DFT results

At the hybrid DFT (HSE06) level, the (010) surface of Au3In2Bi (Cmcm) (11.5 Å film) shows a work function of 4.0 eV. At the MVS level, the ScRhCoIn(110) surface (F-43m, no. 216) (d_slab = 4.4 Å) shows a work function of 3.9 eV. According to DFT (r2SCAN), the MoCo5(10-10) surface (P-62m, no. 189) (d_slab = 11.3 Å) (remark: doubtful) has a work function of 4.6 eV. At the r2SCAN+SOC level, the (110) surface of IrRhZnAl (F-43m) (10.5 Å film) shows a work function of 4.8 eV. At the DFT (PBEsol) level, the ordered CoGe0.2Si0.8(101) surface (P4/m, no. 83) (d_slab = 9.7 Å) shows a work function of 4.8 eV. At the DFT (r2SCAN) level, a slab model of the (110) surface of RuPdGa2 (thickness of about 9 Å, with substitution of the outermost Ga by In) shows a work function of 4.4 eV. At the r2SCAN+D3(BJ) level, the Nb5Ru(110) surface (P4/mmm, no. 123) (d_slab = 9.1 Å) shows a work function of 4.4 eV. According to BEEF-vdW, the Ta3Mn(110) surface (P4/mmm, no. 123) (d_slab = 8.8 Å) has a work function of 4.7 eV. According to r2SCAN+D3(BJ)-ATM+SOC, the Ca2Rh(111) surface (Fm-3m, no. 225) (d_slab = 3.9 Å) has a work function of 2.7 eV. At the hybrid DFT (HSE06) level, a freestanding sheet of CoPtSe4 shows a work function of 6.1 eV. At the hybrid DFT (HSE06) level, the Nb6MoRu(100) surface (I4/mmm, no. 139) (d_slab = 9.1 Å) shows a work function of 4.4 eV. At the hybrid DFT (HSE06) level, the (100) surface of TaNb3C2 (Pmn21) (6.1 Å film) shows a work function of 3.3 eV.